crystal & space group & system & functional & result & expt. \\
\hline
Nd$_{3}$InB$_{24}$ & #229 & - & r2SCAN meta-GGA & mean atomic volume 10 Å³/atom & - \\
Mg2TlSn2As5 & P1 & - & HSE06 hybrid DFT & calculated band gap 0.7 eV & - \\
KNb$_{13}$O$_{33}$ & #47 & - & r2SCAN meta-GGA & modulus of rigidity (G) 34 GPa; tensile modulus 88 GPa & - \\
GeS & #62 & - & HSE06 hybrid DFT & calculated band gap 0.4 eV & GeS (B16, Pnma): band gap = 1.77 eV \\
NiMnAl$_{2}$O$_{6}$ & #146 & - & r2SCAN+U & net magnetic moment μ 0.1 μ_B/atom & - \\
MnCo$_{3}$B$_{2}$ & #42 & (110) surface plane, slab: large & r2SCAN meta-GGA & E$_{ads}$ of H$_{2}$O (r2SCAN) -0.77 eV; E$_{ads}$ of NH$_{3}$ (r2SCAN) -1.05 eV; adsorption energy of H$_{2}$O relative to that of NH$_{3}$ at the r²SCAN level 0.28 eV & - \\
LiRu & #164 & - & r2SCAN meta-GGA & crystal density 5.98 g/cc; cohesive energy (E$_{coh}$) 3.86 eV atom⁻¹; DOS at E$_{F}$ 0.615 per eV per atom & - \\
GaCrSiO$_{5}$ & #62 & - & r2SCAN, with HSE06's ε∞ & max. Gamma-point phonon frequency (incl. LO/TO splitting) 1178 cm^-1 & - \\
ThAg$_{2}$As$_{2}$ & #164 & - & r2SCAN meta-GGA & mean atomic volume 23 Å³/atom & - \\
Zn2Ta2NF11 & C2/c & - & HSE06 hybrid DFT & mean atomic volume 16 Å³/atom & - \\
Sc$_{2}$Hf$_{2}$C$_{2}$SBr & #187 & - & a learned potential, on a structure that the potential relaxed and DFT didn't & MLIP-relaxed volume (no DFT relaxation) 15.54 Å³/atom; MLFF formation energy E$_{form}$ of the MLFF-optimised structure without DFT re-optimisation -1.357 eV atom⁻¹; MLIP energy above competing phases (MLIP-relaxed structure, no DFT relaxation) 96 meV/atom & - \\
Ga$_{2}$GeTe$_{4}$ & #166 & (0001) surface plane & r2SCAN+rVV10 & VBM depth below vacuum 4.5 eV & - \\